Simulation summary

DFT-r2SCAN gives a Ga atom (bonded to 4 O; 3.94 Å from the defect) at interstitial H (charge -1; as H on metal; nearest metals In at 1.7 Å, Zn at 2.7 Å, In at 2.7 Å, Zn at 3.9 Å and Ga at 3.9 Å) in a-InGaZnO4 at a low density of 5.53 g/cm³ (remark: such values missed their lab check; a learned potential made the glass; usually not the lowest form at this charge; includes a lasting rearrangement of the glass) a quadrupole coupling C_Q of ⁷¹Ga of 10.8 MHz and a field-gradient asymmetry η of 0.32.